GGA-PBEsol predicts that Ba3ZrSnPbO9 [P3m1] (remark: doubtful: the cell and its end members may not have kept one structure) has an energy of mixing from Ba3Zr2PbO9 and Ba3Sn2PbO9 in the P-3m1 structure of -12.40 meV/atom.